Calculated properties

With r²SCAN+U, we obtain for NiSn3F9 (Cc) a mean atoms-in-molecules (AIM) charge on Ni of 1.49 e, a mean atoms-in-molecules (AIM) charge on Sn of 1.82 e and a mean atoms-in-molecules (AIM) charge on F of -0.77 e.

With r2SCAN, we obtain for Co2Pd2AsP (P4mm) an electronic DOS at the Fermi energy of 0.21 per eV per atom.

Calculations on BaZn3(CO3)4 (R32) with r2SCAN yield an energy spacing of the two uppermost valence bands of 0.39 eV.

With r²SCAN+rVV10, we obtain for AgZnCl3 (C2/c) a theoretical Eg of 2.68 eV.

Calculations on Mn2VSe6 (C2/m) with r²SCAN+rVV10 yield a magnetic moment per atom of 0.79 μB/atom.

Calculations on Th6TcIn2 (P-62m) with r2SCAN yield an interband ε2 at 3 eV of 14 and an interband ε2 at 5 eV of 6.6.

With r²SCAN+rVV10, we obtain for BaPb2Sb2 (R-3m) a theoretical Eg^SOC of 0.00 eV.

With r2SCAN, we obtain for RbAlMo2O8 (P-3m1) an effective mass of conduction electrons within the a–b plane of 5.6 m_e and a me*[001] of 6.7 m_e.

Calculations on Y2Pd3CuGa4 (P-4m2) with r2SCAN yield a number of 4d electrons per yttrium atom in filled states of 1.9, an occupied Y 4d band center relative to the Fermi level of -2.35 eV, a number of 4d electrons per palladium atom in filled states of 9.2, an occupied Pd 4d band center relative to the Fermi level of -3.63 eV, a number of 3d electrons per copper atom in filled states of 9.7 and an occupied Cu 3d band center relative to the Fermi level of -3.17 eV.

Calculations on W3Ge (Pm-3n) with r2SCAN yield a reflectivity at 450 nm of 55 %, a reflectivity at 550 nm of 56 %, a reflectivity at 633 nm of 52 % and a reflectivity at 650 nm of 51 %.

With r²SCAN+rVV10, we obtain for Al2GeTe4 (I-4) an effective mass of conduction electrons within the a–b plane of 0.48 m_e and a me*[001] of 3.8 m_e.

Calculations on Y2Ag2Te3Se (Cm) with r²SCAN+rVV10 yield a me*[001] of 0.41 m_e, an electron effective mass along b of 0.60 m_e and an electron effective mass along [100] of 3.1 m_e.